DFT results

Q: What does GGA-PBEsol give for rock-salt SnSe (Fm-3m)?
A: The Hill-averaged shear modulus G_H is 32.50 GPa, the Young's modulus E in the Hill approximation is 81.74 GPa, the elastic stiffness coefficient c11 is 147.4 GPa, the elastic stiffness coefficient c12 is 10.59 GPa, the elastic stiffness coefficient c44 is 18.73 GPa and the Poisson's ratio (Voigt–Reuss–Hill average) is 0.258.
In the lab, SnSe (Pnma) shows a shear modulus of 9.7 GPa (ultrasonic pulse echo) and a Young's modulus of 26.4 GPa (ultrasonic pulse echo). In the lab, SnSe (α, Pnma) shows a Poisson's ratio of 0.22.